First-principles data

Q: What does GGA-PBEsol give for neutral Va_O in cobalt chromite spinel (28-atom cell)?
A: The net spin magnetisation per cell is 12 Bohr magnetons and the highest spin magnetic moment among all atomic sites is 2.310 Bohr magnetons.

Task: estimate the GGA-PBEsol result for iron in Fm-3m, cubic (remark: doubtful).
Answer: cell parameter a 3.403 Å, mass density 9.414 g/cm3, mean nearest-neighbour distance 2.406 Å and smallest interatomic separation 2.406 Å
Measurements on it find a = 3.591 Å (γ, fcc, 295 K). Measurements on Fe (phase not stated) find a density of 7900 kg/m³ (100 K).

Q: What does GGA-PBEsol give for In_Sn (next to 6 S) in Sn4S7Te in R3m, rhombohedral (1 in 8)?
A: The energy of substitution is 0.41 eV.

Q: What does DFT-LDA give for the (0001) surface of hcp Au in P63/mmc (7.2 Å film) (remark: doubtful: it includes the strain energy of another functional's geometry)?
A: The specific surface energy is 1.12 J/m2.
As measured, Au (fcc, Fm-3m) has a mean surface energy of 1.4 J/m².